(100) Sn2Ag4Au3 surface (space group C2/m), film thickness 8.9 Å | PBEsol (remark: doubtful) | mean density of states in a window of roughly ±0.2 eV centred on EF 0.333 states/eV per atom
(001) HfCu2BaSe4 surface (space group I222), film thickness 4.2 Å | HISS | calculated minimum direct band gap 3.662 eV
BaCuCrAs2 (space group I-4m2) | PET-OMat-S (machine-learned potential) | elastic modulus C44 28.93 GPa | ν_VRH 0.269 | longitudinal acoustic velocity (polycrystalline average) 3.909 km/s | transverse sound velocity vt of the polycrystalline aggregate 2.196 km/s | elastic-constant Debye temperature TD 259.3 K
GaNi2Y (space group P63/mmc), neutral missing Ni atom, 32-atom supercell | r²SCAN | mean density of states in a window of roughly ±0.4 eV centred on EF 0.588 states/eV per atom
ZnMo2, thin (10-10)-oriented layer, roughly 12 Å in thickness, a {211} face of the cubic parent, outermost molybdenum substituted with aluminum | PBEsol | mean nearest-neighbour distance 2.624 Å | thickness between the outermost atoms 10.22 Å | substituent–host nearest-neighbor distance in the film 2.650 Å
Al4CuNiEu2 (space group Pm) | PBEsol | magnetization M 1.75 Bohr magnetons per atom
W2C (space group P-31m), Cr substituting for W, 1 in 18 | r²SCAN | mean density of states in a window of roughly ±0.4 eV centred on EF 0.557 states/eV per atom
Pd6S (space group P-31c), Sn at the Pd position, substituted fraction x = 1/36 | HSE06 (remark: doubtful: it includes the strain energy of another functional's geometry) | substitution energy -0.97 eV
ordered CsSnCl2.5I0.5 (space group Amm2), Te at the Cl position (site 1 of 3), substituted fraction x = 1/20 | HSE06 (remark: doubtful) | calculated largest Eg near the Fermi energy 1.052 eV
Ga2In2NAs3 (space group Pmm2) | r²SCAN | unit-cell parameter a 3.980 Å | unit-cell edge length b 7.942 Å | c-axis length 5.557 Å | ρ_calc 5.747 g/cm^3 | mean nearest-neighbour distance 2.287 Å | average Ga nearest-neighbor distance 1.997 Å
Al4Pt3MnY2 (space group C222) | r²SCAN | unit-cell parameter a 5.856 Å | unit-cell edge length b 5.860 Å | c-axis length 10.71 Å
(010) ordered In0.2Ga0.8P0.8As0.2 surface (space group Cm), film thickness 5.9 Å | HSE06 | mean nearest-neighbour distance 2.369 Å | slab thickness between the outermost nuclei 4.515 Å | smallest interatomic separation 2.317 Å
(100) ordered Mg0.5Zn0.5O surface (space group P4/nmm), film thickness 6.0 Å | rigid-ion Morse (force field) | γ_surf 1.95 J m⁻²
NiRuHfSi2 (space group I-4m2), neutral antisite Ni on the Hf sublattice, 25-atom host supercell, chemical potentials taken from the elemental phases | r²SCAN | formation energy 2.88 eV
Zn6AgCuMg (space group Cm) | HISS | mean density of states in a window of roughly ±0.4 eV centred on EF 0.210 states/eV per atom
NbCrSi (space group P-62m), (10-10) surface, 11.4 Å film | r²SCAN (remark: doubtful) | γ_surf 2.60 J m⁻²
RhIr8, thin (100)-oriented layer, roughly 8 Å in thickness, a {110} face of the cubic parent, outermost iridium substituted with nickel | MS1 | magnetization M 0.27 Bohr magnetons per atom
In2Te2S3 (space group C2/m) | r²SCAN+D3(BJ) | formation energy -0.39 eV/atom
Mg10LaPd2 (space group P-1), neutral Mg-on-Pd antisite, 26-atom cell, from the pure elements | GAM (remark: doubtful: it includes the strain energy of another functional's geometry) | formation energy 0.76 eV
(100) Bi2Y2Ba2S surface (space group I4/mmm), film thickness 12.9 Å | r²SCAN+SOC | work function 2.61 eV
Rb2HgO2 (space group I4/mmm), Se substituting for O, 1 in 18 | r²SCAN+rVV10 | calculated largest Eg near the Fermi energy 2.550 eV | calculated ε(lowest unoccupied) − ε(highest occupied) 2.550 eV
SrAg2Zn (space group R-3m) | r²SCAN+SOC | formation energy -0.22 eV/atom
ordered SrTe1.5Se1.5 (space group Cm) | AM05 | harmonic mean of the directional hole effective masses 0.485 m₀ | mixing enthalpy with respect to P-421m SrTe3 and P-421m SrSe3 -57.74 meV per atom
ordered In0.625Ga0.375Te (space group I4/mmm), neutral antisite Ga on the Te sublattice (next to 1 Ga and 5 In), 32-atom supercell | BLYP | mean density of states in a window of roughly ±0.4 eV centred on EF 0.399 states/eV per atom
Cu2Te2O5Cl2 (space group P-4), Br at the Cl position, substituted fraction x = 1/8 | PBEsol (remark: not the ground state) | substitution energy 0.25 eV
(100) Mo2ZrB4 surface (space group Immm), film thickness 7.8 Å | mBEEF | work function 4.39 eV
Ga2AlN2P (space group P63mc), neutral Al vacancy, 36-atom cell | r²SCAN | average outward relaxation of the first-neighbor shell around the defect 0.391 Å | largest atomic shift in the host crystal 0.471 Å
(100) MgLiKO2 surface (space group C2/m), film thickness 9.3 Å | HISS | EA 1.12 eV
(100) CuNiRhTa surface (space group I-4m2), film thickness 7.6 Å | rMS-RPBEl | work function 4.45 eV
Zn2Mo3O8 (space group P63mc), Sn substituting for Mo, 1 in 6 | r²SCAN (remark: doubtful: this method may have relaxed the cell to another structure than the given one) | unit-cell parameter a 5.952 Å | c-axis length 9.987 Å | mean dopant–neighbour distance over the 6 closest atoms 2.048 Å
Pt2SnSe6 (space group P-31m) | HSE06+D3 | calculated Eg 1.36 eV
CsTl2NbTe4 (space group I-42m), (100) surface, 12.3 Å film | PBEsol | γ_surf 0.17 J m⁻²